r2SCAN+rVV10 gives the reaction O-[C2H6ClSi]* + Ru(EtCp)2 → O-Ru(EtCp)* + [C2H6ClSi]EtCp (Ru(EtCp)2 = bis(ethylcyclopentadienyl)ruthenium) at a full inhibitor layer of dichlorodimethylsilane (bound by SiMe2Cl2 + H* → SiC2H6Cl* + HCl; 2.8 per nm²) on amorphous SiO₂ with 4.1 OH per 100 Å² of surface (1.45 nm² supercell) (remark: not checked against measurements; from a constrained structure, not a true saddle; one patch of a glass that a learned potential made; the slab has a lower form) a transition-state energy (relative to the separated reactants) of 4.36 eV and an activation barrier (from the adsorbed state) of 4.98 eV.
optB88-vdW//r2SCAN+rVV10 gives the reaction [C6H6N]* + W(CO)6 → [C6H6N]W(CO)5* + CO at a full inhibitor layer of aniline (bound by aniline + OH* → C6H6N* + H2O; 4.5 per nm²), less one molecule per cell, on amorphous Al₂O₃ with 7.2 OH per 100 Å² of surface (1.11 nm² supercell) (remark: not checked against measurements; one patch of a glass that a learned potential made; the slab has a lower form) a transition-state energy (relative to the separated reactants) of 1.20 eV, an activation barrier (from the adsorbed state) of 1.83 eV, a reaction energy (from the separated reactants to the adsorbed products) of 0.47 eV and a reaction energy (from the separated reactants to the separated products) of 0.48 eV.
r2SCAN+rVV10 predicts that the reaction Ru(C6H6)(chd) → C12H13Ru* + H* (by C-H scission; Ru(C6H6)(chd) = (benzene)(1,3-cyclohexadiene)ruthenium) at a full inhibitor layer of (dimethylamino)trimethylsilane (bound by SiMe3(NMe2) → SiC5H14N* + ½ H2; 1.9 per nm²) on pristine Ru(0001) (1.57 nm² supercell) (remark: not checked against measurements; the inhibitors move aside, over an unknown barrier) has a transition-state energy (relative to the separated reactants) of -0.45 eV, an activation barrier (from the adsorbed state) of 0.18 eV, a shift of the transition-state energy by the inhibitor (inhibited less uninhibited surface, each at its best site) of 2.67 eV and a reaction energy (from the separated reactants to the adsorbed products) of -1.12 eV.
optB88-vdW//r2SCAN+rVV10 predicts that the reaction Ru(tmm)(CO)3 → Ru(tmm)(CO)2* + CO (Ru(tmm)(CO)3 = tricarbonyl(trimethylenemethane)ruthenium) at a full inhibitor layer of methanesulfonic acid (bound by MeSO3H + NH2* → CH3SO3* + NH3; 3.4 per nm²) on a-Si₃N₄ with 4.3 NH₂/nm² and 4.3 NH/nm² (1.16 nm² supercell) (remark: not checked against measurements; from a constrained structure, not a true saddle; its edge-sharing tetrahedra may be unusually reactive; one patch of a glass that a learned potential made; the slab has a lower form) has a transition-state energy (relative to the separated reactants) of 3.17 eV, an activation barrier (from the adsorbed state) of 3.98 eV and a shift of the transition-state energy by the inhibitor (inhibited less uninhibited surface, each at its best site) of 2.46 eV.